Computed values

ωB97X-D3(BJ) gives the transition state for the gas-phase ligand-exchange reaction NbH2Cl3 + SiH4 → NbH3Cl2 + SiH3Cl (reaction path with 2S+1 = 1) a Si-Cl distance (forming bond) of 2.25 Å and a Si-Cl Mayer bond order (forming bond) of 0.71.

rev-vdW-DF2 gives the band of the rock of CH3 bonded to N (the highest in wavenumber of 3 such; one mode per cell) at the reacting site after the step SiMe3(NMe2) → SiMe3* + NMe2* on bare monoclinic ZrO2(-111) (1.3 nm² cell) (remark: such values missed their lab check in r2SCAN+rVV10; the product may have lower forms) a harmonic wavenumber of 1167 cm-1.

B2GP-PLYP-D3(BJ)//ωB97X-D3(BJ) gives the gas-phase dissociation Sn(hmds)(OH) → Sn(hmds) + OH (hmds: bis(trimethylsilyl)amido) (remark: not checked against measurements) a bond dissociation energy at 0 K of 4.00 eV.

HSE06 predicts that an O vacancy with added 2 F near the interface of SiO2 on Si0.75Ge0.25(001) strained to Si (0.4 Å into the amorphous SiO2 from interface 1) (remark: one site in one model) has a net spin moment (charge state +2) of 0.00 μB.

r2SCAN on PBEsol geometries gives Ti on Ag's site at the 1/2⟨110⟩ edge dislocation in Ag (Fm-3m) (Burgers vector 1/2⟨110⟩, line along ⟨112⟩, glide plane (111), one defect per 9.9 Å of line) (remark: this method missed its lab check; relaxed with another moment than this method's; only the best place tried, as it's hardly bound or is repelled) a binding energy to the dislocation (positive if they attract) of -0.02 eV.

r²SCAN gives Rh incorporated on the Ti sublattice (RhTi) in Ti2N (P42/mnm) a magnetic moment of Rh of 0 μB, a relaxation volume of -1.1 Å³ and a shortest Rh-N distance of 2.05 Å.

r2SCAN-D4//ωB97X-D3(BJ) predicts that the product complex of the gas-phase protolysis RuOF4 + HN(CH3)2 → RuO(N(CH3)2)F3 + HF (spin singlet) (remark: not checked against measurements) has an enthalpy at 298 K relative to the separated reactants of -137.9 kJ/mol.

r²SCAN gives wurtzite AlN with Mg on 8.33% of the cation sites and Ti on 8.33% of the cation sites ((0001) film at +3% biaxial strain, one quasi-random Al40Mg4Ti4N48 cell, uniform polarization reversal through the layered hexagonal structure) (remark: not checked against measurements) a switching barrier of 131.1 meV per formula unit, an energy of the reversed state relative to the start, with the dopants left in place of 5.2 meV per formula unit and a spontaneous polarization (half the charge switched along c) of 113.2 μC/cm².

HSE06 ΔSCF on r2SCAN geometries gives a Ca–P defect pair (CaGa–PN) in GaN (charge +1, atom: Ca with 3 N at 2.22 to 2.25 Å and 1 P at 2.64 Å, part of the defect) (remark: such values missed their lab check, which had only other elements) a core-level Ca 2p binding-energy shift (relative to Ca on Ga's site at charge -1) of 1.40 eV.

r²SCAN gives bismuth at the coincidence-lattice interface of molybdenum (110) with the titanium-terminated (111) face of TiN (substituting on the most compressed Mo site, one solute atom per 0.98 nm², matched at 14:13 surface cells, rotated by 0.8°, TiN strained by 0.2% and -2.7%) (remark: not checked against measurements; an idealized interface, with no sites tried inside the TiN) a segregation energy from a substitutional site in bulk Mo (negative if bound) of 0.04 eV.

LAK on r2SCAN geometries predicts that a Ga atom (bonded to 4 O; to 5 O without the defect; 2.38 Å from the defect) at an O vacancy (charge 0; the missing O was bonded to 2 Ga and 1 Zn; nearest metals Zn at 1.5 Å, Ga at 1.9 Å, Ga at 2.4 Å, Ga at 2.9 Å and Zn at 3.2 Å) in amorphous ternary oxide containing gallium and zinc in a mole ratio of 1 to 2 (remark: such values missed their lab check; a learned potential made the glass; includes a lasting rearrangement of the glass) has a quadrupole coupling C_Q of ⁷¹Ga of 30.7 MHz.

r2SCAN+rVV10 gives a single Pt adatom on Cu(111) under 1.5% of biaxial compression (remark: not checked against measurements) a hopping diffusion barrier in the easiest direction of 0.042 eV.

HSE06 on r2SCAN geometries predicts that a Zn atom (bonded to 4 O; to 3 O without the defect; 2.48 Å from the defect) at interstitial H (charge -1; as a hydroxyl; nearest metals Zn at 2.4 Å, Zn at 2.5 Å, Zn at 2.5 Å, Ga at 2.5 Å and Zn at 2.9 Å) in amorphous phase of In-Ga-Zn-O with 1:1:2 cation stoichiometry (remark: such values missed their lab check; a learned potential made the glass; it may ionize in a larger cell; metals trap two of the electrons, and in HSE06 such forms are almost never as stable as charge +1) has a quadrupole coupling C_Q of ⁶⁷Zn of 24.1 MHz.

PBEsol (partly with r2SCAN force constants) + T-matrix and Boltzmann transport gives Co incorporated on the Si sublattice (CoSi) in zinc blende Ge0.5Si0.5 (ordered cell, neutral defect with 1 unpaired spin, defect density 1e20 cm⁻³) (remark: the same calculation in r2SCAN missed its lab check; leaves out scattering by the defect's spin or reorientation; rough, as its electronic state depends on the k-points; the real, disordered material conducts heat much less well) a mean phonon-defect scattering rate from the mass change alone (0.5 THz) of 0.0022 ns⁻¹, a mean phonon-defect scattering rate from the mass change alone (1 THz) of 0.040 ns⁻¹, a mean phonon-defect scattering rate from the mass change alone (1.5 THz) of 0.27 ns⁻¹, a mean phonon-defect scattering rate from the mass change alone (2 THz) of 1.9 ns⁻¹, a mean phonon-defect scattering rate from the mass change alone (3 THz) of 10 ns⁻¹ and a mean phonon-defect scattering rate from the mass change alone (4 THz) of 6.1 ns⁻¹.

r2SCAN on HSE06 geometries gives a N–vacancy defect pair (NO–VIn) in bixbyite In2O3 (charge 0, spin 1, on the In site with 6 O at a mean 2.19 Å, about C1 symmetry, nucleus: In with 5 O at 2.09 to 2.18 Å, 3.47 Å from the atom with the most spin) (remark: the isotropic part lacks core polarization) an isotropic ¹¹⁵In hyperfine coupling a of 16.1 MHz and an axial ¹¹⁵In hyperfine coupling b (A∥ = a + 2b) of 3.12 MHz.

rev-vdW-DF2 gives CO2 dissociation to CO + O on Rh(211) with 9.4 preadsorbed CO per nm² (supercell area of 1.07 nm²) (remark: not checked against measurements) a reaction energy (each species adsorbed separately) of 0.34 eV.

HISS gives antisite O on the N sublattice (ON) in sinoite (Si2N2O) (N↑ − N↓ equivalent to 0 μB at q = -1 and 1 μB at q = -2, higher-lying local minimum at q = -2) (remark: one charge is never the lowest (negative U); from an extrapolated curve; such values missed their lab check) a relaxation energy (charge -2, from the geometry of charge -1) of 1.35 eV and a Huang Rhys factor (charge -2, from the geometry of charge -1) of 38.

rev-vdW-DF2 gives the band of the Si-O stretch of OH bonded to Si (mixed with the bend of OH bonded to Si; motion of the slab's own bonds; the lower in wavenumber of 2 such; 2 modes per cell) at the reacting site before the step O-SiMe3* + ZrCp(NMe2)3 → O-Zr(C5H5)(NMe2)2* + SiMe3(NMe2) (earlier: SiMe3(NMe2) binds at O-H and loses NMe2 as HNMe2) on α-cristobalite SiO2(101) with 4.9 single silanols per nm² (1.6 nm² cell) (remark: such values missed their lab check in r2SCAN+rVV10) a harmonic wavenumber (intensity-weighted mean) of 876 cm-1.

rev-vdW-DF2 gives the conversion of adsorbed Hf(NH3)F3 to adsorbed Hf(NH2)(HF)F2 on the Hf/N-terminated HfN(100) surface (remark: this method puts whole depositions too far uphill) a reaction energy (each species adsorbed separately) of 1.55 eV.

HSE06 predicts that Ti incorporated on the La sublattice (TiLa) in A-La2O3 (charge +2, spin 1/2, about Cs symmetry, nucleus: La with 7 O at 2.31 to 2.69 Å, 2.67 Å from the atom with the most spin) (remark: the isotropic part lacks core polarization) has a principal ¹³⁹La hyperfine value (smallest in size) of -28.9 MHz, a principal ¹³⁹La hyperfine value (middle in size) of -29.1 MHz and a principal ¹³⁹La hyperfine value (largest in size) of 52.3 MHz.

HSE06 gives Ca on La's site next to Hf on Al's site in rhombohedral LaAlO3 (R-3c) (in its lowest form at each charge) (remark: not checked against measurements) a transition level above valence band (+1/0) of 0.21 eV.

PBEsol on rescaled r2SCAN geometries gives F trapped at a vacancy of Si in MoSi2 (I4/mmm) (remark: not checked against measurements) a log10 of the vacancies per host atom needed to trap half of the F (100 °C) of -57.8, a log10 of the vacancies per host atom needed to trap half of the F (400 °C) of -32.1 and a log10 of the vacancies per host atom needed to trap half of the F (800 °C) of -20.2.

TASK on r2SCAN+rVV10 geometries gives 2H-WSe2 (P63/mmc) substitutionally doped with antimony to 6.7×10²⁰ cm⁻³ (2.08% of the selenium sites) (bulk layered structure, periodically repeated neutral impurities, r2SCAN+rVV10 lattice of the pure host, spin-orbit coupling not included) (remark: not checked against measurements) an energy of the conduction valley at 0.25 of the way from K to H relative to the band edge (undoped host) of 0.096 eV, a change on doping in the energy of the conduction valley at 0.25 of the way from K to H relative to the band edge of 0.026 eV, a depth of the valence valley at K below the valence band edge (undoped host) of 0.222 eV and a change on doping in the depth of the valence valley at K below the valence band edge of -0.097 eV.

harmonic transition-state theory on optB88-vdW//rev-vdW-DF2 predicts that the reaction Al(CH3)2Cl* → Al(CH3)2* + Cl* on Al-terminated θ-CuAl2(001) precovered with 2.2 hfac per nm² (1.83 nm² cell, hfac: hexafluoroacetylacetonate) (remark: the same calculation in rev-vdW-DF2 missed its lab check on clean surfaces' barriers; the layer has a lower arrangement that the search missed; the surface itself rearranges; counts from the reactant's rearranged layer; the top may be too high, as its layer is in a higher form than the reactant's; the search may have missed a lower arrangement of the layer; any barrier to entering the layer is left out; may be too fast, as any rise to the separated fragments isn't counted) has a log10 of the reaction probability per collision from the gas (300 °C, if the layer doesn't block it) of -1.4.

rev-vdW-DF2 predicts that the Al-terminated Ni2Al3(10-11) surface with adsorbed Al(CH3CH(CH2)CH3)Cl has a shortest bond from adsorbate Al to surface Al of 2.67 Å, a shortest bond from adsorbate Cl to surface Al of 2.35 Å, a Al-C bond length within the adsorbate of 2.00 Å, a longest C-C bond length within the adsorbate of 1.54 Å and a Al-Cl bond length within the adsorbate of 2.42 Å.

PBEsol on HSE06 geometries gives a Ca–H defect pair (Ca_Hf–H_i) in monoclinic HfO2 (charge 0, spin 1/2, about C1 symmetry, nucleus: Hf with 7 O at 2.05 to 2.28 Å, 2.12 Å from the atom with the most spin) (remark: this charge is never the stable one; the isotropic part lacks core polarization) an isotropic ¹⁷⁷Hf hyperfine coupling a of -12.7 MHz and an axial ¹⁷⁷Hf hyperfine coupling b (A∥ = a + 2b) of -0.41 MHz.

r2SCAN with a full core hole predicts that an O atom (neighbours Ga at 1.81 Å (which has 4 O), Zn at 2.01 Å (3 O), In at 2.43 Å (6 O), In at 2.51 Å (6 O); 3.15 Å from the defect) at an O vacancy (charge 0; the missing O was bonded to 3 In and 1 Zn; nearest metals In at 1.7 Å, Zn at 1.8 Å, In at 2.1 Å, In at 2.6 Å and Zn at 3.5 Å) in amorphous phase of In-Ga-Zn-O with 2:1:2 cation stoichiometry (1 eV broadening applied, energy calibrant: measured ZnO peak) (remark: such values missed their lab check; a learned potential made the glass) has an onset of the O K-edge absorption (where the cross-section reaches 0.25 Mb) of 531.85 eV, a centroid of the O K-edge absorption (over 528 to 548 eV) of 538.22 eV, a peak energy of the O K-edge absorption (1st of 2 peaks) of 533.4 eV and a peak energy of the O K-edge absorption (2nd of 2 peaks) of 538.9 eV.

HSE06 on r2SCAN geometries gives AlAs (F-43m) with a substitutional sulfur concentration of 1.4×10²¹ cm⁻³ (6.25% of the arsenic sublattice) (neutral dopants in a periodic supercell, undoped r2SCAN lattice parameters, without SOC) (remark: not checked against measurements) a Fermi level above the conduction band edge of 0.506 eV.

r²SCAN predicts that a Ga atom (neighbours O at 1.88, 1.91, 1.98 and 2.06 Å; H at 1.70 Å; nearest metal Ga at 3.25 Å; 1.7 Å from the defect) at interstitial H (charge -1; as H on metal; nearest metals Ga at 1.7 Å, In at 2.2 Å, Ga at 2.8 Å, Zn at 2.9 Å and In at 3.0 Å) in amorphous phase of In-Ga-Zn-O with 2:3:1 cation stoichiometry (remark: such values missed their lab check; a learned potential made the glass; usually not the lowest form at this charge; includes a lasting rearrangement of the glass) has a quadrupole coupling C_Q of ⁷¹Ga of -17.3 MHz and a field-gradient asymmetry η of 0.40.

r2SCAN+rVV10 predicts that Gd incorporated on the Mo sublattice (GdMo) in 2H-MoSe2 (P63/mmc) has a Bader charge of the Gd atom (defect charge -2) of 1.52 e and a Bader charge of the Gd atom (defect charge -3) of 1.50 e.

PBEsol predicts that wurtzite Zn0.67Mg0.33O with Sc on 8.33% of the cation sites and compensating vacancies on 4.17% of the cation sites (stress-free, one quasi-random Zn26Mg16Sc4O48 cell) (remark: the same calculation in HSE06 missed its lab check) has a computed band gap (counting any defect levels) of 1.51 eV.

optB88-vdW//rev-vdW-DF2 gives decomposition of adsorbed HCOOH to adsorbed HCO and adsorbed OH on Mo(321) with 10.8 preadsorbed F atoms per nm² (supercell area of 1.11 nm²) (remark: not checked against measurements; the layer rearranges into a higher form than its reference, and a lower one may exist) a reaction energy (each species adsorbed separately) of -0.88 eV.